Calculated properties

Q: What does PET-OMAD-S (machine-learned potential) give for HfNb3Si4 in Pmmm, no. 47?
A: The arithmetic mean of the Voigt and Reuss shear moduli is 55.18 GPa and the modulus of elasticity (Hill average) is 148.0 GPa.